Simulation summary

## AsGe2Te (R-3m)
r2SCAN+rVV10 results
ΔHf: -0.02 eV atom⁻¹

## CuHfRbTe3 (Cmcm)
r2SCAN meta-GGA results
ΔHf: -0.91 eV atom⁻¹

## Cu2MoSe4 (P-42c)
r2SCAN+rVV10 results
ΔHf: -0.39 eV atom⁻¹

## ferroelectric α-Br4K2Zn (P2_1)
DFT (PBE) results
ΔHf: -1.43 eV atom⁻¹

## Lu6MoSb2 (P-62m)
DFT (PBE) results
ΔHf: -0.51 eV atom⁻¹

## BaHfSe2S (Pnma)
r2SCAN+rVV10 results
ΔHf: -2.02 eV atom⁻¹

## Cl2Hg2PbSe2 (I2_12_12_1)
DFT (PBE) results
ΔHf: -0.62 eV atom⁻¹

## CsV2Se4 (P-1)
DFT (PBE) results
ΔHf: -0.89 eV atom⁻¹

## Rb2K2RuO4 (C2/m)
r2SCAN meta-GGA results
ΔHf: -1.38 eV atom⁻¹

## LiS2Sb (Cc)
r2SCAN+rVV10 results
ΔHf: -0.76 eV atom⁻¹

## Ca2K4Sb2Te (I4/mmm)
r2SCAN+rVV10 results
ΔHf: -1.04 eV atom⁻¹

## Ba2GeHg (Fm-3m)
r2SCAN+rVV10 results
ΔHf: -0.66 eV atom⁻¹